Computed values

r2SCAN gives Hf3Se8Zr in P1 a directionally averaged hole effective mass (harmonic mean) of 0.297 m₀ and an E_mix (ref. ZrSe2 and HfSe2, both Pca21) of 0.005 meV atom⁻¹.

r2SCAN predicts that barium divanadate (Ba2V2O7) in C2/m has a directionally averaged hole effective mass (harmonic mean) of 2.862 m₀.

PBEsol predicts that Ba2CaSnTe4 in P2/m has a directionally averaged hole effective mass (harmonic mean) of 0.625 m₀.

BLYP+D3 gives Li4ZnCdGe2S8 in Amm2 (remark: doubtful) a directionally averaged hole effective mass (harmonic mean) of 1.498 m₀.

HISS+SOC gives Pb3TeO4I2 in Amm2 (remark: doubtful) a directionally averaged hole effective mass (harmonic mean) of 0.819 m₀.

PBEsol gives Cs2HgTe2 in Ibam (remark: doubtful) a directionally averaged hole effective mass (harmonic mean) of 1.135 m₀.

r²SCAN+rVV10 predicts that OTeZr in P4/nmm has a directionally averaged hole effective mass (harmonic mean) of 0.433 m₀.

BEEF-vdW predicts that Al2GaInMg2O8 in Cm (remark: doubtful) has a directionally averaged hole effective mass (harmonic mean) of 2.066 m₀.

LDA gives Sn2PtS6 in C2/m a directionally averaged hole effective mass (harmonic mean) of 0.620 m₀.

PBEsol gives CdHg4MgS6 in Cm a directionally averaged hole effective mass (harmonic mean) of 0.161 m₀, a GH of 16.15 GPa, an isotropic Young's modulus in the Voigt–Reuss–Hill (VRH) scheme of 44.43 GPa, a maximum zone-centre vibrational frequency of the computational cell of 333.9 cm⁻¹, an E_mix (ref. CdHg2S3 and MgHg2S3, both Cmc21) of 0.903 meV atom⁻¹ and a VRH Poisson's ratio of 0.376.

LDA gives Cl3Li2Tl in P-4m2 a directionally averaged hole effective mass (harmonic mean) of 1.450 m₀.

r2SCAN predicts that AlF6Gd in Fm-3m (remark: doubtful) has a directionally averaged hole effective mass (harmonic mean) of 3.999 m₀.

r²SCAN+D3(BJ) predicts that an ultrathin sheet of monoclinic gallium monotelluride in C2/m (number of layers: 1) has a directionally averaged hole effective mass (harmonic mean) of 0.345 m₀.

MS0 predicts that rubidium trichlorostannate (RbSnCl3) in Amm2 has a directionally averaged hole effective mass (harmonic mean) of 0.099 m₀.

rev-vdW-DF2 predicts that Ga2SeTe in P63mc has a directionally averaged hole effective mass (harmonic mean) of 0.192 m₀.

r2SCAN predicts that Lu2TlF7 in Cmmm (remark: doubtful) has a directionally averaged hole effective mass (harmonic mean) of 5.034 m₀.